DFT results

r2SCAN with hybrid band edges run on amorphous AlO1.09N0.27 gate dielectric on 4H-SiC (remark: a learned potential made the glass) finished: valence band offset of 4H-SiC with respect to AlO1.09N0.27 = 2.19 eV
r2SCAN+rVV10 with HSE06 band edges run on ZrSiS(001) (P4/nmm)/Ge4As2Te7(0001) (R-3m) contact (remark: this method failed a lab check: a barrier's change between two metals on one substrate) finished: p-SBH = -0.0765 eV
r2SCAN with HSE06 band edges run on AlOs in contact with amorphous Al2O3 (remark: a learned potential made the glass; doubtful) finished: p-SBH = 4.39 eV
r2SCAN with HSE06 band edges run on CdRu in contact with amorphous HfO2 (remark: a learned potential made the glass; doubtful) finished: p-SBH = 4.13 eV